| Crystal | Space group | Case | Method | Static ε_r |
|---|---|---|---|---|
| Cu2AlGaS4 | I-4 | -3% biaxial strain in the (001) plane, other dimensions held | DFT (PBE) | 9 |